DFT results

Within PBEsol, the Ir2Co (100) surface in C2/m (film 14.0 angstroms in thickness) is found to have a work function φ of 5.26 eV.